{"compound": "cyclo[CCCH2CH2CCHCH2CH2]_ads → cyclo[CCCH2CH2CCCH2CH2]_ads + H_ads at the iridium (211) surface", "method": "harmonic transition-state theory on optB88-vdW//rev-vdW-DF2", "remark": "the same calculation in rev-vdW-DF2 missed its lab check on barriers; a much lower path may exist", "log10(k_f/s⁻¹) at 200 °C": -0.5, "log10(k_f/s⁻¹) at 300 °C": 2.1, "log10(k_f/s⁻¹) at 400 °C": 3.9, "log10(k_rev/s⁻¹) at 300 °C, per site at unit coverages": 2.7}
{"compound": "cyclo[CCCH(O)CHCH]_ads → cyclo[CCCCH(O)CH]_ads + H_ads at the ruthenium (10-15) surface", "method": "harmonic transition-state theory on RPBE//rev-vdW-DF2", "log10(k_f/s⁻¹) at 200 °C": 6.0, "log10(k_f/s⁻¹) at 300 °C": 7.3, "log10(k_f/s⁻¹) at 400 °C": 8.2, "log10(k_rev/s⁻¹) at 300 °C, per site at unit coverages": 6.8}
{"compound": "decomposition of adsorbed SiH2OH to adsorbed SiH2 and adsorbed OH on the Mo(111) surface", "method": "harmonic transition-state theory on optB88-vdW//rev-vdW-DF2", "remark": "the same calculation in rev-vdW-DF2 missed its lab check on barriers", "log10(k_f/s⁻¹) at 200 °C": 7.8, "log10(k_f/s⁻¹) at 300 °C": 8.8, "log10(k_f/s⁻¹) at 400 °C": 9.5, "log10(k_rev/s⁻¹) at 300 °C, per site at unit coverages": 6.9}
{"compound": "surface reaction AlH3Cl_ads → AlH2Cl_ads + H_ads on IrAl(110), Al/Ir termination", "method": "harmonic transition-state theory on RPBE//rev-vdW-DF2", "remark": "a bond is so stretched that an adsorbate may be little more than its pieces; the barrier may be too low, as DFT didn't follow the whole path", "log10(k_f/s⁻¹) at 200 °C": 12.3, "log10(k_f/s⁻¹) at 300 °C": 12.4, "log10(k_f/s⁻¹) at 400 °C": 12.5, "log10(k_rev/s⁻¹) at 300 °C, per site at unit coverages": 4.9}
{"compound": "SiH* → H* + Si* on SiCl-precovered Rh(111) (7.0 SiCl/nm²)", "system": "supercell area of 1.01 nm²", "method": "harmonic transition-state theory on RPBE//rev-vdW-DF2", "remark": "the barrier may be too high, as the path starts above the reactants' lowest state; the layer rearranges into a higher form than its reference, and a lower one may exist", "log10(k_f/s⁻¹) at 200 °C": 2.6, "log10(k_f/s⁻¹) at 300 °C": 4.5, "log10(k_f/s⁻¹) at 400 °C": 5.8, "log10(k_rev/s⁻¹) at 300 °C, per site at unit coverages": 5.9}
{"compound": "the reaction CH3CH2C* → CH3CHC* + H* on Si-terminated TiSi(210) (axes b < c < a)", "method": "harmonic transition-state theory on r²SCAN+rVV10//rev-vdW-DF2", "remark": "the same calculation in rev-vdW-DF2 missed its lab check on barriers", "log10(k_f/s⁻¹) at 200 °C": 7.8, "log10(k_f/s⁻¹) at 300 °C": 8.8, "log10(k_f/s⁻¹) at 400 °C": 9.4, "log10(k_rev/s⁻¹) at 300 °C, per site at unit coverages": 10.2}
{"compound": "the reaction CN* → C* + N* on Si-terminated tetragonal WSi2(112)", "method": "harmonic transition-state theory on r²SCAN+rVV10//rev-vdW-DF2", "remark": "the same calculation in rev-vdW-DF2 missed its lab check on barriers; a much lower path may exist", "log10(k_f/s⁻¹) at 200 °C": -10.9, "log10(k_f/s⁻¹) at 300 °C": -7.0, "log10(k_f/s⁻¹) at 400 °C": -4.3}
{"compound": "Si-transfer step from adsorbed SiN(CH3)2 to the W(110) surface, SiN(CH3)2* → N(CH3)2* + Si*", "method": "harmonic transition-state theory on optB88-vdW//rev-vdW-DF2", "remark": "the same calculation in rev-vdW-DF2 missed its lab check on barriers", "log10(k_f/s⁻¹) at 200 °C": 7.5, "log10(k_f/s⁻¹) at 300 °C": 8.2, "log10(k_f/s⁻¹) at 400 °C": 8.8, "log10(k_rev/s⁻¹) at 300 °C, per site at unit coverages": 6.4}
{"compound": "the reaction Cu(dmap)* → Cu* + dmap* on Cu(111)", "system": "dmap: 1-dimethylamino-2-propoxide", "method": "harmonic transition-state theory on rev-vdW-DF2", "remark": "this method missed its lab check on barriers", "log10(k_f/s⁻¹) at 200 °C": 7.0, "log10(k_f/s⁻¹) at 300 °C": 8.0, "log10(k_f/s⁻¹) at 400 °C": 8.8, "log10(k_rev/s⁻¹) at 300 °C, per site at unit coverages": 10.6}
{"compound": "surface reaction HCHO_ads → CH2_ads + O_ads on RhAl(110), Al/Rh termination", "method": "harmonic transition-state theory on rev-vdW-DF2", "remark": "this method missed its lab check on barriers", "log10(k_f/s⁻¹) at 200 °C": 8.1, "log10(k_f/s⁻¹) at 300 °C": 9.0, "log10(k_f/s⁻¹) at 400 °C": 9.6, "log10(k_rev/s⁻¹) at 300 °C, per site at unit coverages": 4.7, "log₁₀ of the surface reaction probability per collision from the gas phase at 300 °C": 0.0}
{"compound": "the reaction Mo(PF3)2* → Mo(PF3)* + PF3* on Si-terminated Mo3Si(110)", "method": "harmonic transition-state theory on optB88-vdW//rev-vdW-DF2", "remark": "the same calculation in rev-vdW-DF2 missed its lab check on barriers", "log10(k_f/s⁻¹) at 200 °C": 2.6, "log10(k_f/s⁻¹) at 300 °C": 4.6, "log10(k_f/s⁻¹) at 400 °C": 6.0, "log10(k_rev/s⁻¹) at 300 °C, per site at unit coverages": 4.7}
{"compound": "CH2C* dissociation into CH2* and C* on the Al-terminated γ-TiAl(110) surface", "method": "harmonic transition-state theory on RPBE//rev-vdW-DF2", "log10(k_f/s⁻¹) at 200 °C": -2.5, "log10(k_f/s⁻¹) at 300 °C": 0.1, "log10(k_f/s⁻¹) at 400 °C": 2.0, "log10(k_rev/s⁻¹) at 300 °C, per site at unit coverages": -0.3}